{"formula": "m-HfO2", "case": "point defect W_Hf, charge 0, spin 1, about C1 symmetry, nucleus: O with 1 W at 2.14 Å and 3 Hf at 2.16 to 2.24 Å, 2.14 Å from the atom with the most spin", "xc": "HSE", "¹⁷O isotropic hyperfine coupling constant [MHz]": 0.87, "b(¹⁷O) in A∥ = a + 2b [MHz]": 2.17, "¹⁷O quadrupole coupling constant [MHz]": -1.98, "asymmetry parameter η": 0.30, "atomic spin population (Voronoi partitioning) [electrons]": 0.062, "atomic p spin population ρ_p (PAW sphere) [electrons]": 0.015}
{"formula": "bare Cu(111) slab", "case": "reaction [C4H9S]* + Hf(NMe2)4 → NMe2* + [C4H9S]Hf(NMe2)3 (Hf(NMe2)4 = tetrakis(dimethylamido)hafnium) at a full inhibitor layer of butanethiol (bound by BuSH → C4H9S* + ½ H2; 6.1 per nm²), supercell area of 1.48 nm²", "xc": "r2SCAN+rVV10", "remark": "not checked against measurements; a surface atom is drawn up, over an unknown barrier; an inhibitor lifts off the surface, over an unknown barrier; includes a rearrangement of the surface; the top may be a constrained point on the way into the layer", "transition-state energy relative to the separated reactants [eV]": 2.97}
{"formula": "amorphous InGaZnO4 of low density (5.24 g/cm³)", "case": "Ga atom (bonded to 5 O at 1.84 to 2.29 Å), defect-free, quenched sample 3", "xc": "r²SCAN", "remark": "such values missed their lab check; a learned potential made the glass", "NQCC C_Q for Ga-71 [MHz]": -8.7, "electric field gradient asymmetry parameter": 0.84}
{"formula": "transformation of CH3C(O)OOH plus Si(OH)3(AsH2) into CH3COOH plus Si(OH)3(OAsH2) under aqueous conditions", "case": "undissociated solutes at 1 mol L⁻¹ in pure water, no explicit solvent molecules", "xc": "PBE0-D3(BJ)/SMD//B3LYP-D4", "remark": "checked against only a few measurements", "free-energy change ΔG from reactants to products at 25 °C [kJ mol⁻¹]": -378.6}
{"formula": "an interstitial N2 molecule in amorphous In-Ga oxide (In:Ga = 2:1)", "case": "at a site beside a void where it rests at charge 0 as an N2 molecule, with N bonded to no metal, and N bonded to In at 2.35 Å, Fermi level at the conduction band minimum, against N2 gas", "xc": "DD-PBE0", "remark": "a learned potential made the glass; not checked against measurements; without dispersion; one site in one model", "E^f (q = 0) [eV]": 1.45}
{"formula": "amorphous multicomponent oxide with In, Ga and Zn cations in a mole ratio of 1:3:2", "case": "In atom (bonded to 5 O; 2.76 Å from the defect) at interstitial H (charge -1; as a hydroxyl; nearest metals Ga at 2.4 Å, In at 2.7 Å, In at 2.8 Å, Ga at 3.1 Å and Zn at 3.4 Å)", "xc": "LAK on r2SCAN geometries", "remark": "such values missed their lab check, which had only other elements; a learned potential made the glass; metals trap two of the electrons, and in HSE06 such forms are almost never as stable as charge +1; the sign means little, as η is near 1", "¹¹⁵In quadrupole coupling C_Q (eQV_zz/h) [MHz]": 136}
{"formula": "β-Si3N4(0001) with 6.0 NH2/nm² and 6.0 NH/nm²", "case": "band of the N-H stretch of hydrogen-bonded NH bonded to two Si (the lower in wavenumber of 2 such; one mode per cell) at the reacting site after the step N-H* + SiH2I2 → N-SiH2I* + HI, simulation cell of 1.5 nm²", "xc": "rev-vdW-DF2", "remark": "not checked against measurements; the product may have lower forms", "integrated IR absorption intensity per cell, polarised along the surface normal [km/mol]": 84}
{"formula": "oxygen vacancy near the Al2O3/Ge(001) interface", "case": "Al2O3 on the top face of Ge(001), site bonded to 3 Al in the amorphous Al2O3, 3.5 Å from interface 1", "xc": "HISS", "remark": "one site in one model; a metastable level in HSE06; the same calculation in HSE06 missed its lab check", "+1/0 CTL with respect to the VBM of Ge [eV]": 0.91}
{"formula": "amorphous HfO2 film on amorphous In2O3", "case": "Hf atom (bonded to 6 O at 2.02 to 2.43 Å and 1 F at 2.09 Å; bonded to the added F; 0.7 Å into the amorphous HfO2 from the interface) at an O vacancy with added 2 F (charge 0; 0.8 Å into the amorphous In2O3 from the interface) in a stack", "xc": "HSE06 ΔSCF", "remark": "atoms' shifts narrowly missed their lab check; one small model of the interface; the frozen core made Hf's shifts 21% too large in test molecules", "Hf 4f BE shift (reference: mean peak position inside the amorphous HfO2, defect absent) [eV]": 0.20}
{"formula": "clean Si(001)-2×1, with one Ge atom just under the site", "case": "reaction SiH3CH3(g) → SiH2CH3* + H* (dissociative adsorption) at the two atoms of one dimer (bare Si and bare Si), 2.36 nm² cell", "xc": "r2SCAN+rVV10", "remark": "not checked against measurements", "adsorption energy before reaction (negative if bound) [eV]": -0.62, "E(product) − E(separated reactants) [eV]": -2.36}
{"formula": "fluorinated wurtzite ZnO (10-10) surface with an F coverage of 11.9 nm⁻²", "case": "reaction Zn* + 2 F* + 2 HI(g) → Zn vacancy + ZnI2(g) + 2 HF(g) at a top Zn atom (originally bonded to 4 F and 1 O), cell area 1.34 nm²", "xc": "RPBE//r2SCAN+rVV10", "remark": "r2SCAN+rVV10 missed its lab check on which materials etch; the surface is metastable, as it has a lower form", "ΔE_overall per atom removed [eV]": -0.33}
{"formula": "amorphous multicomponent oxide with In, Ga and Zn cations in a mole ratio of 2:1:3", "case": "Zn atom (bonded to 4 O; 2.40 Å from the defect) at interstitial H (charge -1; as H on metal; nearest metals Ga at 1.7 Å, Zn at 2.0 Å, Zn at 2.4 Å, Zn at 2.8 Å and Zn at 3.2 Å)", "xc": "r²SCAN", "remark": "not checked against measurements; a learned potential made the glass; usually not the lowest form at this charge; without the cell's charged background, about 0.2 eV higher per unit of positive charge; with the core hole its sign may differ", "Zn 1s binding energy shift in the initial-state approximation, relative to the Zn mean in the pristine film [eV]": -0.39, "change in the atom's initial-state Zn 1s binding energy on introducing the defect [eV]": -0.20}
{"formula": "the aqueous oxidation of the Si-Si bond of Si(SiH3)(SnH3)(OH)-SiH3 (a cluster model of SiGeSn) by HO2⁻", "case": "3 further explicit waters, etchant at 1 mol/L, multistep oxidation", "xc": "ωB97M-V/SMD//B3LYP-D4", "remark": "this method missed its lab check; the change with temperature is unreliable; a lower path may exist", "Gibbs energy of activation at 80 °C taken as the largest increase from the reactants or any preceding minimum [kJ mol⁻¹]": 51.9, "log10 of the Eyring rate constant per bond (s⁻¹) at 80 °C and 1 M etchant": 5.2}
{"formula": "the gas-phase dissociative electron attachment e⁻ + TeHBr → TeBr + H⁻", "xc": "r2SCAN-D4//ωB97X-D3(BJ)", "remark": "not checked against measurements", "minimum energy thermochemically required for the reaction at 0 K [eV]": 1.81}
{"formula": "cubic O3Y2", "case": "point defect Si_Y, global-minimum configuration found for each charge state", "xc": "HSE", "remark": "the supercell may bias an open shell's anisotropy; not checked against measurements", "Fermi level above E_V at which the stable charge state changes between +2 and +1, for a hydrostatic volume change of -1.5% [eV]": 0.645, "Fermi level above E_V at which the stable charge state changes between +2 and +1, for a hydrostatic volume change of +1.5% [eV]": 0.719, "charge transition level ε(+2/+1) relative to the VBM at -2% biaxial strain in the (001) plane, most favorable defect orientation [eV]": 0.647, "charge transition level ε(+2/+1) relative to the VBM at +2% biaxial strain in the (001) plane, most favorable defect orientation [eV]": 0.678, "(+2/+1) charge transition level above the VBM at -1% strain under uniaxial stress along [110], most favorable defect orientation [eV]": 0.697, "(+2/+1) charge transition level above the VBM at +1% strain under uniaxial stress along [110], most favorable defect orientation [eV]": 0.663}
{"formula": "Mo(110) with one threefold-site O atom per two top-layer Mo atoms (2×1 periodicity)", "case": "surface Mo atom (bonded to 2 O and 10 Mo, and to O and C of the adsorbate; 1.1 Å below the adsorbate-free surface's top heavy atom) beside reacted tricarbonyl(1,3-cyclohexadiene)ruthenium (split into C8H8O2Ru (on Mo and O) and CO (on Mo)), adsorbed at a surface density of 0.89 × 10¹⁴ per cm²", "xc": "r2SCAN on r2SCAN+rVV10 geometries", "remark": "other products may be lower", "ground-state Bader charge of Mo [e]": 0.77, "Bader charge on Mo in the core-hole state, including the charge of the hole [e]": 0.31}
{"formula": "Pd on Pt's site beside a vacancy of Se in free-standing monolayer 1T-PtSe2", "xc": "HSE", "remark": "such sites, shapes and spins missed their lab check", "net spin magnetic moment (q = +1) [Bohr magnetons]": 1, "shortest Pd–Se interatomic distance at charge +1 [angstrom]": 2.48, "q_Bader(Pd), charge state +1 [e]": 0.20, "shortest Pd–Se interatomic distance at charge 0 [angstrom]": 2.46, "q_Bader(Pd), charge state 0 [e]": 0.21, "net spin magnetic moment (q = -1) [Bohr magnetons]": 1}
{"formula": "single N_Si defect 1.5 Å beneath the Si-terminated IrSi(011) surface", "case": "unit cell with b < a < c, N leaves the site during geometry optimization", "xc": "r2SCAN+rVV10 on rescaled rev-vdW-DF2 geometries", "remark": "the same calculation in rev-vdW-DF2 missed its lab check on pure metals", "substitution energy E_sub with NH3 gas minus 3/2 H2 as the N reservoir and solid Si as the Si reservoir [eV]": 4.72, "energy of segregation from the corresponding site 4.5 Å deep to this site (negative if favorable) [eV]": -0.79}
{"formula": "SiCl2F2_ads → SiCl2F_ads + F_ads on silicon-terminated NiSi2(111)", "xc": "rev-vdW-DF2", "remark": "DFT didn't follow the whole path", "Si-F bond length in the transition state (breaking bond) [angstrom]": 1.79, "abs(ν_imag) at the TS, rigid slab [cm⁻¹]": 55, "net Bader charge of the adsorbate at the transition state [e]": -0.55, "zero-point energy correction to the forward activation energy [eV]": -0.05}
{"formula": "gas-phase reaction Hf(MeCp)2(CH3)2 + HOSiH2OSiH2OH → Hf(OSiH2OSiH2OH)(MeCp)(CH3)2 + MeCpH", "case": "path: direct proton transfer from the second OH; second reactant: a molecular model of a pair of neighbouring silanols; surface modeled: silica; MeCpH: 1-methylcyclopentadiene", "xc": "ωB97M-V//ωB97X-D3(BJ)", "Eckart tunneling coefficient of the highest-lying transition state at 100 °C": 2.2, "Eckart tunneling coefficient of the highest-lying transition state at 200 °C": 1.6, "Eckart tunneling coefficient of the highest-lying transition state at 300 °C": 1.4, "Eckart tunneling coefficient of the highest-lying transition state at 400 °C": 1.3}
{"formula": "cubic AsB", "case": "point defect N_i, charge state -1, free-carrier scattering neglected", "xc": "PBEsol (partly with r2SCAN force constants) + T-matrix and Boltzmann transport", "remark": "the same calculation in r2SCAN missed its lab check on dopants that give free carriers; from a small supercell, whose images affect the defect strongly; rough, as an atom is too loosely held to be harmonic; rough, as it relaxed to another structure than r2SCAN's; that move may be an artifact of one k-point; rough, as its distortion may be an artifact of one k-point", "κ_L at 300 K with 1 × 10¹⁷ defects/cm³ [W/m-K]": 1240, "phononic thermal conductivity at 300 K with 1 × 10¹⁸ defects per cubic centimeter [W/m-K]": 1130, "k_L (300 K, defect conc. 1e19 cm⁻³) [W/m-K]": 637, "k_ph (300 K, defect conc. 1e20 cm⁻³) [W/m-K]": 189, "κ_lat(300 K) at a defect concentration of 1×10²¹ cm⁻³ [W/m-K]": 69.1}
{"formula": "amorphous SiO2 with 4.1 OH per nm²", "case": "reaction [C2H2N3]* + HfCl4 → Cl* + [C2H2N3]HfCl3 at a full inhibitor layer of 1,2,4-triazole (bound by triazole + OH* → C2H2N3* + H2O; 3.4 per nm²), 1.45 nm² cell", "xc": "optB88-vdW//r2SCAN+rVV10", "remark": "not checked against measurements; one patch of a glass that a learned potential made; the slab has a lower form", "energy of the adsorbed products relative to the separated reactants [eV]": -0.76, "E(separated products) − E(separated reactants) [eV]": 0.34}
{"formula": "the aqueous equilibrium [InCl(H2O)5]²⁺ + Cl⁻ ⇌ [InCl2(H2O)4]⁺ + H2O", "xc": "r2SCAN-D4/SMD//B3LYP-D4 with 12 explicit outer waters", "remark": "the same calculation in ωB97M-V/SMD missed its lab check; the method's mean absolute error on like measurements is 1.9 log units", "log₁₀ K_bind (25 °C)": 4.8}
{"formula": "bare InN(11-20) surface", "case": "reaction Ga (adatom) + In (top layer) → Ga (top layer) + In (adatom) (an adatom's exchange into the top layer), surface supercell of 1.40 nm²", "xc": "transition-state theory on HSE06-D3(BJ)//r2SCAN+rVV10", "remark": "not checked against measurements; its electronic state is in doubt", "log10 k_int (k_int in s⁻¹, from an intermediate) at 400 °C": 2.7, "log10 k_int (k_int in s⁻¹, from an intermediate) at 550 °C": 4.4, "log10 k_int (k_int in s⁻¹, from an intermediate) at 700 °C": 5.6}
{"formula": "gaseous LaEtCl2", "case": "name: dichloro(ethyl)lanthanum", "xc": "B2GP-PLYP-D3(BJ)//ωB97X-D3(BJ)", "remark": "not checked against measurements", "vertical ionisation energy (VIE) [eV]": 8.55, "first adiabatic ionization energy [eV]": 7.56, "E(neutral) − E(anion) with both at the neutral equilibrium geometry [eV]": 0.80, "adiabatic electron affinity (AEA) [eV]": 1.00, "VDE (anion) [eV]": 1.19}
{"formula": "gas-phase reaction SiH3OC(CF3)(CHC(CF3)(O)) → SiH3OC(CF3)(CHCO) + CF3", "xc": "r2SCAN-D4//PBE0-D3(BJ)", "remark": "not checked against measurements", "reaction enthalpy Δ_rH at T = 298 K [kJ mol⁻¹]": 310.3}
{"formula": "Si nitride Si-N bond cleavage by HF + H3O⁺ (Si(NH2)F2-NHSiH3 cluster, water as solvent)", "case": "3 extra explicit H2O, [preassociated etchant] = 1 M, associative mechanism", "xc": "LC-ωPBE-D3(BJ)/SMD//B3LYP-D4", "remark": "this method missed its lab check", "relative free energy ΔG of the adduct INT3 at 25 °C with the separated reactants as reference [kJ mol⁻¹]": -50.0, "Gibbs energy of the fourth transition state relative to the separated reactants (Si-F forms and 2 H transfers, 25 °C) [kJ/mol]": -25.0, "ΔG(INT4) vs. separated reactants (adduct, 25 °C) [kJ mol⁻¹]": -95.9, "ΔG(TS5, Si-N breaking) at 25 °C relative to separated reactants [kJ mol⁻¹]": -49.2, "relative free energy of the product complex (PC) at 25 °C, with the sum of the isolated reactants set to zero [kJ mol⁻¹]": -105.7}
{"formula": "wz-GaN:Ca,Zr with 25% Ca and 25% Zr as percentages of all cation sites", "case": "cell and ions relaxed to zero stress, single Ga24Ca12Zr12N48 SQS cell", "xc": "r²SCAN", "remark": "not checked against measurements", "longitudinal acoustic velocity along c (open circuit) [km s⁻¹]": 6.09}
{"formula": "monoclinic Ga2O3", "case": "point defect In_Ga, Ga(oct) site, charge state 0, [defect] = 1 × 10²⁰ cm⁻³", "xc": "HSE06 (partly with r2SCAN force constants) + T-matrix and Boltzmann transport", "remark": "the same calculation in r2SCAN missed its lab check", "avg. phonon-defect scattering rate (ΔIFC only, f = 1.5 THz) [ns⁻¹]": 0.36, "avg. phonon-defect scattering rate (ΔIFC only, f = 2 THz) [ns⁻¹]": 1.4, "avg. phonon-defect scattering rate (ΔIFC only, f = 3 THz) [ns⁻¹]": 6.5, "avg. phonon-defect scattering rate (ΔIFC only, f = 4 THz) [ns⁻¹]": 22, "avg. phonon-defect scattering rate (ΔIFC only, f = 6 THz) [ns⁻¹]": 19}
{"formula": "the reaction CH3CH(CH3)O* → CH3C(CH3)O* + H* on Ir(111)", "xc": "optB88-vdW//rev-vdW-DF2", "remark": "not checked against measurements", "surface reaction energy ΔE, each adsorbate in its own cell [eV]": -0.19}
{"formula": "(100) HfF4", "case": "reaction Hf(NMe2)3* + F* + HNMe2(g) → Hf(NMe2)4* + HF(g) at a top Hf atom (originally bonded to 6 F), cell area 1.52 nm²", "xc": "ωB97M-V//r2SCAN+rVV10", "remark": "not checked against measurements; a state may be metastable", "reaction energy of the ligand's uptake [eV]": 0.85}
{"formula": "Au_Ta in a-Ta2N", "case": "unweighted average over sites", "xc": "RPBE on r2SCAN geometries", "remark": "not checked against measurements; a learned potential made the glass; only 2 sites gave a value; sites were chosen for an easy hop of the host's atom", "energy barrier for hopping into an adjacent Ta vacancy [eV]": 0.21}